Crystal	Space group	Method	Density of states within about 0.4 eV of the Fermi energy [states/eV per atom]
Pt2B	P63/mmc	hybrid DFT (HSE06)	0.426